Calculated properties

[PBEsol + dilute-defect thermodynamics] WSi2 in No. 139, W-site vacancy (remark: not checked against measurements): effective defect formation energy in the stoichiometric compound at low temperature = 2.03 eV
[PBE0-D3(BJ)//ωB97X-D3(BJ)] the gas-phase ion-pair formation e⁻ + GaMe2(SiCl3) → GaMe2⁺ + SiCl3⁻ + e⁻ (remark: not checked against measurements): thermodynamic threshold energy at 0 K = 6.15 eV
[HSE06] α-quartz SiO2 in P3221, interstitial Pt, charge +1, spin 1/2, about C2 symmetry, nucleus: O with 2 Si at 1.63 to 1.64 Å, 2.52 Å from the atom with the most spin, mean of 2 alike: smallest-magnitude principal value of the ¹⁷O hyperfine tensor = -23.9 MHz, principal component of A(¹⁷O) with the second-largest magnitude = -24.0 MHz, ¹⁷O A-tensor eigenvalue of largest magnitude = -49.7 MHz, core spin-polarisation contribution to A_iso(¹⁷O) = 6.46 MHz
[r²SCAN ΔSCF on r²SCAN+rVV10 geometries] 0.25 ML O(hcp)/Ru(0001)-(2×2), Cl atom (bonded to 3 Ru of the surface) of reacted SiHCl3 (split into Cl2Si (on O and Ru), H (on Ru) and Cl (on Ru)), coverage 0.99 per nm² (remark: its lab check passed, but had no case like this; other products may be lower): EB(Cl 2p3/2) (EF = 0, calibrated to one experimental line) = 198.64 eV